DFT results

Q: What does r2SCAN+rVV10 give for the band of the bend of OH bonded to Si (the higher in wavenumber of 2 such; one mode per cell) at the reacting site after the step O-SiMe3* + ZnEt2 → O-ZnEt* + SiMe3Et (earlier: SiMe3(NMe2) binds at O-H and loses NMe2 as HNMe2) on α-cristobalite SiO2(101) surface with 4.9 single silanol groups per nm² (1.6 nm² surface cell) (remark: not checked against measurements; the product may have lower forms)?
A: The absolute IR intensity A per cell (E-field perpendicular to the surface) is 19 km/mol.